Sc$_{2}$V$_{2}$Ge$_{2}$C (I4/mmm, No. 139) / DFT-r2SCAN / plasma frequency 1.84 eV / rms Fermi velocity 2.00 ×10⁵ m/s / resistivity times mean free path 32.5 ×10⁻¹⁶ Ω m² / lowest plasma frequency 1.81 eV / highest plasma frequency 1.85 eV / resistivity times mean free path along best axis 31.1 ×10⁻¹⁶ Ω m²
Ni$_{4}$GaB (Immm, No. 71) / DFT-r2SCAN / mean Bader charge (Ni) -0.06 e / mean Bader charge (Ga) 0.38 e / mean Bader charge (B) -0.15 e